Calculations on Mn2CrGeS6 (R3) (+1.5% uniaxial strain along [0001]) with MACE-MPA-0 (machine-learned potential) yield an energy difference ΔE with respect to the unstrained lattice of 0.857 meV/atom and a uniaxial stress (tension positive) of 1.048 GPa.
Calculations on TaNb3AsP3 (Cm) (-3% biaxial strain in the (001) plane) with PET-MAD-S 1.6 (machine-learned potential) yield an average volume per atom of 15.7 Å3/atom.
With rVV10, we obtain for C8H28F6N2O4V2 (No. 2) (under an applied pressure of 2 GPa) a lowest optical phonon frequency at Γ (imaginary shown as negative) of 50.08 1/cm.
With MEAM (force field), we obtain for CsCl-type AlFe an energy per atom referenced to the Pnma structure of -49.29 meV/atom.
With PET-OMat-S (machine-learned potential), we obtain for Ir4Zr3Ge4 (No. 71) a ΔEf of -0.74 eV atom⁻¹.
Calculations on cubic TiSrO3 (sheared by +4.5% between the [001] and [110] axes) with DFT (LDA) yield a directionally averaged hole effective mass (harmonic mean) of 1.195 m0, an energy difference ΔE with respect to the unstrained lattice of 8.624 meV/atom and a τ of 5.345 GPa.
Calculations on BeRbSb (No. 194) with DFT-PBEsol yield an average volume per atom of 29.0 Å3/atom.
With DFT-PBEsol, we obtain for Ni2B (No. 71) (under an applied pressure of 4 GPa) a DOS near EF (about ±0.4 eV) of 0.412 states/eV per atom.
Calculations on VZrHfS6 (No. 149) with r2SCAN+rVV10 (remark: doubtful: it includes the strain energy of another functional's geometry) yield a ΔEf of -1.55 eV atom⁻¹.
With PBEsol+DMFT, we obtain for CoFe2 (No. 164) (biaxially strained by -2.4% in the (0001) plane) a max. long-lived d moment (PM state) of 1.826 μ_B and a largest instantaneous d-shell magnetic moment of 2.361 μ_B.
Calculations on Al2Ga2AsSb3 (No. 42) (Amm2 ordering) with hybrid DFT (HSE06) yield a theoretical Eg of 1.00 eV.
Calculations on Pt2ScY (No. 123) with DFT-PBEsol yield a lowest optical phonon frequency at Γ (imaginary shown as negative) of 69.56 1/cm.
Calculations on TlCs2Cl3 (No. 71) (lattice parameters set to Cs2TlBr3 values) with CAM-B3LYP yield a theoretical Eg (direct) of 8.005 eV.
Calculations on Ir4MnNd2As3 (No. 115) with MACE-MPA-0 (machine-learned potential) yield an average volume per atom of 18.3 Å3/atom.
With LAK, we obtain for GaNiZr4N2 (No. 187) (biaxially strained by +1.5% in the (0001) plane) a DOS near EF (about ±0.2 eV) of 0.671 states/eV per atom.
Calculations on Al2Ir3Ta (No. 123) with DFT-PBEsol yield a bulk modulus of 267 GPa.